First-principles data

Crystal	System	Functional	Remark	Result
silicon nitride wet-etch step in which aqueous HF with H3PO4 breaks the Si-N bond of the model cluster Si(NH2)F2-NHSiH3	1 M pre-complexed etchant, +3 explicit H2O, associative route	PBE0-D3(BJ)/SMD//B3LYP-D4	this method missed its lab check; no saddle was found, so a constrained structure stands in for it; in ωB97M-V/SMD it lies below a neighboring minimum, so is no barrier from that side	Gibbs energy of the fourth transition state relative to the separated reactants (Si-O breaks, 25 °C) -20.8 kJ/mol
acetone adsorbed on bare monoclinic ZrO2(-111)	intact molecule, surface coverage 0.75 nm^-2	ωB97M-V//r2SCAN+rVV10	a bond of the surface opens	adsorption energy (negative if bound) -1.69 eV
amorphous Ga-Zn oxide (Ga:Zn = 1:1)	H atom (neighbours Ga at 1.67 Å (which has 3 O), Ga at 1.79 Å (3 O); nearest O at 2.68 and 2.70 Å) at an O vacancy holding one H (charge 0; as H on metal; the missing O was bonded to 2 Ga and 1 Zn; nearest metals Ga at 1.9 Å, Ga at 2.0 Å, Zn at 3.4 Å, Ga at 3.7 Å and Ga at 3.7 Å)	HSE06 on r2SCAN geometries	not checked against measurements; a learned potential made the glass; this form is never the stable one in HSE06	isotropic ¹H hyperfine coupling 3.4 MHz; principal ¹H hyperfine value (smallest in size) 2.1 MHz; principal ¹H hyperfine value (middle in size) 2.1 MHz; principal ¹H hyperfine value (largest in size) 6.0 MHz
Si2Cl6 on Co/Si-terminated CoSi(100) + 2.6 Me-amd/nm² precoverage	1.56 nm² cell, Me-amd: N,N'-dimethylacetamidinate	RPBE//rev-vdW-DF2	the same calculation in rev-vdW-DF2 missed its lab check on clean surfaces; an adsorbed state may be short-lived; the clean surface's cell may differ in width	change in adsorption energy from the clean surface (positive if weaker) 1.96 eV